1. Ca2Pd3As [R-3m, #166]: r2SCAN formation enthalpy -0.82 eV per atom
2. SnF3 [Fm-3m, #225]: RPA@r2SCAN formation enthalpy -2.46 eV per atom
3. HfTi2Mo [Immm, #71]: MACE-MPA-0 (machine-learned potential) formation enthalpy -0.08 eV per atom
4. K4PdPtH4 [Cmmm, #65]: optB88-vdW formation enthalpy -0.36 eV per atom
5. BaAu2Ga2 [I4/mmm, #139]: rSCAN (remark: doubtful: it includes the strain energy of another functional's geometry) formation enthalpy -0.60 eV per atom
6. LiMgPtAs [F-43m, #216]: RPA@r2SCAN (remark: doubtful: it includes the strain energy of another functional's geometry) formation enthalpy -0.61 eV per atom
7. ordered Mg0.25Cd0.25Zn0.5Te [Cm, #8]: PBEsol formation enthalpy -0.49 eV per atom
8. ordered Mg0.5Cd0.5HOCl [P3m1, #156]: PBEsol formation enthalpy -1.50 eV per atom
9. SrMgGa4 [P6/mmm, #191]: PBEsol formation enthalpy -0.35 eV per atom
10. LaSF [R-3m, #166]: r2SCAN formation enthalpy -3.37 eV per atom
11. ordered GaAs0.8Sb0.2 [Cm, #8]: vdW-DF2 (remark: doubtful: it includes the strain energy of another functional's geometry) formation enthalpy -0.20 eV per atom
12. HfW2MoSi4 [Pm, #6]: HSE06 (remark: doubtful: it includes the strain energy of another functional's geometry) formation enthalpy -0.27 eV per atom
13. Pd2B [C2/m, #12]: PBEsol formation enthalpy -0.22 eV per atom
14. RbCsAg3AuP2 [Cm, #8]: TM formation enthalpy -0.07 eV per atom
15. Sn2GeSSe5 [P3m1, #156]: r2SCAN-L (remark: doubtful: it includes the strain energy of another functional's geometry) formation enthalpy -0.30 eV per atom
16. ordered SrHf0.5Zr0.5O3 [Pm, #6]: HSE06 formation enthalpy -3.32 eV per atom
17. KNa2Au3SbP [R3m, #160]: LDA formation enthalpy -0.40 eV per atom
18. Hf2NbRh6Zn3 [Immm, #71]: LDA (remark: doubtful: it includes the strain energy of another functional's geometry) formation enthalpy -0.72 eV per atom
19. SrGaB2S3O3 [P1]: PBEsol formation enthalpy -1.53 eV per atom
20. LiHS [Ama2, #40]: r2SCAN+D4 formation enthalpy -0.91 eV per atom [expt.: LiHS (phase not stated): formation enthalpy = -254.4 kJ/mol]
21. ordered Ta0.25Nb0.75C [Pm-3m, #221]: r2SCAN-L formation enthalpy -0.66 eV per atom
22. ordered InAl0.5Ga0.5S3 [P1, #1]: r2SCAN formation enthalpy -0.89 eV per atom
23. LaCoCu2 [R3m]: PET-OMat-S (machine-learned potential) formation enthalpy -0.07 eV per atom
24. InCdBiBr4Cl2 [C2, #5]: r2SCAN formation enthalpy -1.07 eV per atom
25. ordered Cs1.5Li1.5Sb [R-3m, #166]: r2SCAN formation enthalpy -0.63 eV per atom
26. WPt3S8 [P-3m1, #164]: HSE06 (remark: doubtful: it includes the strain energy of another functional's geometry) formation enthalpy -0.42 eV per atom
27. Ti4CN3 [Cmmm, #65]: vdW-DF3-opt1 (remark: doubtful: it includes the strain energy of another functional's geometry) formation enthalpy -1.79 eV per atom
28. Cs4BeAs2 [R-3m, #166]: LDA formation enthalpy -0.45 eV per atom
29. PdTl2Br6 [Fm-3m]: LDA (remark: doubtful: it includes the strain energy of another functional's geometry) formation enthalpy -0.77 eV per atom
30. MgPb2Sn2Se5 [R3m, #160]: PET-OMat-S (machine-learned potential) formation enthalpy -0.62 eV per atom
31. NbMo2Pt [P4_2/mmc, #131]: MACE-MPA-0 (machine-learned potential) formation enthalpy -0.22 eV per atom
32. ZrPt2Zn [P4/mmm]: SevenNet-0 (machine-learned potential) formation enthalpy -0.85 eV per atom